We ran r2SCAN+rVV10 on In$_{3}$BiTe$_{2}$ [I4/mmm, #139] and found that its elongation of the Wulff polyhedron is 1.1, its degree of flatness of the equilibrium particle shape is 1, its area-weighted mean surface energy from the Wulff construction is 0.44 J m⁻² and its formation energy of a 5 nm nanoparticle is -0.165 eV atom⁻¹.
We ran r2SCAN meta-GGA on TiB3O6 [C2/m] and found that its elongation of the Wulff polyhedron is 1.01, its degree of flatness of the equilibrium particle shape is 1.79, its area-weighted mean surface energy from the Wulff construction is 0.71 J m⁻² and its formation energy of a 5 nm nanoparticle is -2.596 eV atom⁻¹.
When Au$_{21}$Ag$_{2}$Ba$_{4}$Cs$_{2}$ [R$\bar{3}$m, #166] is calculated with r2SCAN+rVV10, the elongation of the Wulff polyhedron is 1, the degree of flatness of the equilibrium particle shape is 4.3, the area fraction of the dominant facet family in the Wulff shape is 69 %, the area-weighted mean surface energy from the Wulff construction is 0.36 J m⁻², the formation energy of a 5 nm nanoparticle is -0.284 eV atom⁻¹ and the equilibrium morphology sphericity is 0.65.
We ran r2SCAN meta-GGA on Ti$_{9}$Hf$_{6}$KRbC$_{12}$O$_{6}$ [P$\bar{6}$c2, #188] (remark: with most of the surface rearranged) and found that its elongation of the Wulff polyhedron is 1, its degree of flatness of the equilibrium particle shape is 6.23, its area fraction of the dominant facet family in the Wulff shape is 77 %, its area-weighted mean surface energy from the Wulff construction is 0.89 J m⁻², its formation energy of a 5 nm nanoparticle is -1.494 eV atom⁻¹ and its equilibrium morphology sphericity is 0.56.
When HfSiSe [P4/nmm, #129] is calculated with r2SCAN+rVV10, the elongation of the Wulff polyhedron is 1, the degree of flatness of the equilibrium particle shape is 4.21, the area fraction of the dominant facet family in the Wulff shape is 67 %, the area-weighted mean surface energy from the Wulff construction is 0.78 J m⁻², the formation energy of a 5 nm nanoparticle is -0.974 eV atom⁻¹ and the equilibrium morphology sphericity is 0.67.